| Formula | System | Functional | Remark | Result |
|---|---|---|---|---|
| pristine W(110) | reaction C4H4N* + H2 → pyrrole + H* at a full inhibitor layer of pyrrole (bound by pyrrole → C4H4N* + ½ H2; 4.7 per nm²), A = 1.48 nm² per cell | RPBE//r²SCAN+rVV10 | r2SCAN+rVV10 missed its lab check on layers' densities and losses | reaction energy to the adsorbed products, relative to the separated reactants -0.34 eV; overall energy change of reaction from isolated reactants to isolated products -1.14 eV; E_des of the gaseous product -0.80 eV |
| α-cristobalite SiO2(101) surface with 4.9 Si-H groups per nm² | (1-ethyl-1,4-cyclohexadiene)(ethylbenzene)ruthenium adsorbed, A = 1.63 nm² per cell | transition-state theory on HSE06-D3(BJ)//r²SCAN+rVV10 | not checked against measurements | Arrhenius activation energy of molecular desorption at 250 °C 0.71 eV; log10 of the molecular desorption rate constant in s⁻¹ at 150 °C 9.2; log10 of the molecular desorption rate constant in s⁻¹ at 250 °C 10.8; log10 of the molecular desorption rate constant in s⁻¹ at 350 °C 11.9; log10 of the molecular desorption rate constant in s⁻¹ at 450 °C 12.7 |